{"compound": "CuAu", "space_group": "P-3m1", "method": "r²SCAN+SOC", "computed E_gap [eV]": 0.0}
{"compound": "TiNb4AlC2", "space_group": "P-6m2", "method": "PBEsol", "computed E_gap [eV]": 0.0}
{"compound": "Ir2Zn3", "space_group": "P-3m1", "method": "HSE06", "computed E_gap [eV]": 0.0}
{"compound": "w-BN", "space_group": "P63mc", "system": "-1.5% uniaxial strain along [11-20]", "method": "QSGW", "computed E_gap [eV]": 7.1, "expt.": "unstrained BN (hexagonal, P63/mmc): band gap = 5.8 eV (direct)"}
{"compound": "CsBaSrO6I", "space_group": "R3", "method": "CAM-B3LYP", "computed E_gap [eV]": 7.2}
{"compound": "TiNbZn2", "space_group": "P4/mmm", "system": "-1% uniaxial strain along [100]", "method": "HSE12", "computed E_gap [eV]": 0.0}
{"compound": "D1a WNi4", "system": "+2.4% [110] uniaxial strain, lateral dimensions fixed", "method": "r2SCAN", "computed E_gap [eV]": 0.0}
{"compound": "SnSi6C", "space_group": "P-42m", "method": "LDA", "computed E_gap [eV]": 0.0}
{"compound": "RbIn4I5", "space_group": "I4/m", "system": "+0.75% (001) biaxial strain", "method": "HSE06", "computed E_gap [eV]": 2.5}
{"compound": "Cs2CaI4", "space_group": "I4/mmm", "system": "-0.8% (001) biaxial strain", "method": "TASK", "computed E_gap [eV]": 5.3}
{"compound": "TiMo2Ru", "space_group": "F-43m", "system": "at 9 GPa", "method": "GW (G0W0 from PBEsol)", "computed E_gap [eV]": 0.0}
{"compound": "Ca2Rh3Cu", "space_group": "R-3m", "method": "vdW-DF-cx", "computed E_gap [eV]": 0.0}